Computed values

According to r2SCAN, Al7NaO2N6 (P2/m) has a density of 3.10 g/cm³, an energy above competing phases of 43 meV/atom and a cohesive energy of 5.67 eV/atom.